Formula; Space group; Case; Functional; Remark; Result
4H-SiC; -; Mg-for-Si substitution complexed with an O interstitial defect, 4H polytype, charge -1, spin 1/2, on the quasi-cubic site of Si, about Cs symmetry, nucleus: Mg with 1 O at 1.94 Å and 4 C at 2.05 to 2.34 Å, part of the defect, 2.34 Å from the atom with the most spin; PBEsol on HSE06 geometries; the isotropic part lacks core polarization; "A_iso(²⁵Mg) 0.74 MHz; anisotropic ²⁵Mg hyperfine coupling constant b (A∥ = a + 2b) -0.29 MHz"
transition state of the gas-phase ligand exchange Cu(acac)2 + SiH2I2 → Cu(acac)I + SiH2IOC(CH3)(CHC(CH3)(O)); -; "doublet path; acac: acetylacetonate"; ωB97X-D3(BJ); -; "bond-breaking Cu···O distance 1.92 Å; Mayer bond order of the breaking Cu–O bond 1.08; bond-breaking Si···I distance 2.50 Å; Mayer bond order of the breaking Si–I bond 1.04; length of the developing copper–iodine bond 3.14 Å; Mayer's bond order for the nascent copper-iodine bond 0.12"
(101)-oriented alpha-cristobalite SiO2 with 4.9 Q3 Si-OH surface sites per nm²; -; band of the Si-O stretch of OH bonded to Si (one mode per cell) at the reacting site after the step La-O-H* + Hf(NMe2)4 → La-O-Hf(NMe2)3* + HNMe2 (earlier: LaCp3 binds at O-H and loses Cp as CpH, then H2O replaces the grafted group's Cp with OH, releasing CpH (twice)), 1.6 nm² supercell; rev-vdW-DF2; "not checked against measurements; other bonds also changed, which the equation doesn't show; the product may have lower forms"; IR intensity per cell with the field normal to the surface 67 km/mol
β-Ga2O3; C2/m; Ca on Ga's site next to N on O's site, charge +3, spin 1/2, on the O site with 3 Ga at a mean 1.91 Å and the Ga site with 6 O at a mean 2.00 Å, about C1 symmetry, nucleus: O with 1 N at 1.36 Å and 2 Ga at 2.02 to 2.15 Å, 1.36 Å from the atom with the most spin; DD-PBE0 on HSE06 geometries; -; "a_iso(¹⁷O) -17.0 MHz; axial component of the ¹⁷O hyperfine tensor, (A∥ − A_iso)/2 -23.1 MHz; spin-up minus spin-down electron count in the atom's Voronoi cell 0.120 electrons"